Computed values

When substitutional N on the O site in amorphous Ga-Zn-O (Ga:Zn = 1:2) (O site, original bond lengths 1.85 Å (Ga) and 2.01, 2.01, 2.10 Å (Zn)) is calculated with r2SCAN (remark: a learned potential made the glass; not checked against measurements, and a related check on crystals missed; a single hole may be bound too weakly; one site in one model; may include the glass's own relaxation), the Ec − ε(0/+1) is 1.43 eV, the Ec − ε(-1/0) is 1.19 eV, the ε(0/+1) − Ev is 0.15 eV and the ε(-1/0) − Ev is 0.39 eV.